DFT (PBE) gives SiO2 (I4_1/amd) a formation energy from the elements of -2.6 eV per atom. As measured, SiO2 (phase not stated) has a formation enthalpy of -911 kJ/mol (298 K, crystalline).
PBE+D3(BJ) gives ZnSiN2 (R3m) (under 15 GPa pressure) a hole effective mass m_h* harmonically averaged over directions of 0.693 m₀.